Calculated properties

formula; symmetry; theory; remark; highest-frequency Γ mode without LO–TO splitting [1/cm]
HfNbTi2O8; Pmmm; MACE-MPA-0 (machine-learned potential); without LO-TO splitting; 740